{"formula": "Fe₃MoSi₂", "sg": "P4/mmm", "case": "uniaxial strain ∥ [001]: +1.6%", "xc": "r²SCAN", "density of states within about 0.2 eV of the Fermi level [states/eV per atom]": 0.488, "energy relative to the unstrained cell [meV/atom]": 3.131, "uniaxial stress, positive in tension [GPa]": 5.329}
{"formula": "Al2Cu3Ge", "sg": "R-3m", "xc": "SG4", "density of states within about 0.2 eV of the Fermi level [states/eV per atom]": 0.368}
{"formula": "MoCo3", "sg": "Pm-3m", "xc": "HSE", "remark": "doubtful", "density of states within about 0.2 eV of the Fermi level [states/eV per atom]": 0.259, "spin polarisation near the Fermi level [%]": 60.32, "largest spin moment on one atom [μB]": 0.780}
{"formula": "KSmSe2", "sg": "R-3m", "xc": "PBEsol+SOC", "density of states within about 0.2 eV of the Fermi level [states/eV per atom]": 2.062, "largest spin moment on one atom [μB]": 5.154, "largest orbital moment on one atom, in size [μB]": 1.985}